DFT results

compound	space group	case	functional	remark	result
Hf2CSb	#194	neutral C vacancy (VC), 32-atom cell	HSE06	-	density of states N(E) averaged over approximately E_F ± 0.4 eV 0.391 states/eV per atom
Ba3Sr2Ca	#65	-	PBEsol	-	B_0 11 GPa
Fe3Pt13	#38	-	r²SCAN	-	density of states N(E) averaged over approximately E_F ± 0.4 eV 0.853 states/eV per atom; DOS spin polarization near E_F -23.27 %; highest spin moment of any atom 3.410 Bohr magnetons
Na2FeBr4	#65	-	PBEsol	-	density of states N(E) averaged over approximately E_F ± 0.4 eV 0.468 states/eV per atom; DOS spin polarization near E_F -99.98 %; highest spin moment of any atom 3.516 Bohr magnetons
CrAs2	#36	(010) surface plane, 5.7 Å film	LDA	doubtful: it includes the strain energy of another functional's geometry	γ_surf 1.31 J m⁻²
V6IrGe	#200	neutral Ir vacancy (Vac_Ir), 32-atom cell	LDA	-	density of states N(E) averaged over approximately E_F ± 0.4 eV 1.151 states/eV per atom
Ca4RhAg3	#166	(10-10) surface plane, 5.8 Å film	HSE06	-	density of states N(E) averaged over approximately E_F ± 0.2 eV 0.425 states/eV per atom
Sn2GeSi3N8	R3m	neutral Si vacancy, 28-atom cell	DD-r²SCANH	doubtful: the k-points may have missed a band edge, or a crossing of bands	calculated largest gap near E_F 0.422 eV; calculated energy gap between occupied and unoccupied states 0.422 eV
MgNiSn2	Cmmm	(100) surface, 6.9 Å film	HSE12s	-	calculated band-gap energy 0.00 eV
PbSnSSe	R3m	neutral Sn vacancy (next to 6 Se), 32-atom cell, from the pure elements	PET-MAD-S 1.6 (machine-learned potential)	-	formation energy E_f 0.70 eV
Ba3SrO8	#69	-	HSE06	-	heat of formation -1.93 eV/atom
VIr2Te3Se3	#8	-	HSE06	-	calculated band-gap energy 0.00 eV
WPt2	Cmcm	(001) surface, 4.5 Å film	MVS	-	WF 5.01 eV
Ta4WRu	#123	(110) surface plane, 9.0 Å film	PBEsol	-	calculated band-gap energy 0.00 eV
HfPdSi	#62	neutral antisite Hf on the Pd sublattice (HfPd), 24-atom cell, from the pure elements	PBEsol	-	formation energy E_f 2.02 eV
Sc2HfCu	-	film, in (110) orientation,, about 9 Å thick (on the ordered crystal's own axes), with Mn for the outermost Cu	r²SCAN	doubtful	WF 3.56 eV